formula	space group	functional	remark	mixing energy relative to Fe2AlO4 and Fe2GaO4 in the Fd-3m structure [meV per atom]
cubic Fe4AlGaO8	F-43m	rSCAN	doubtful: it includes the strain energy of another functional's geometry	0.266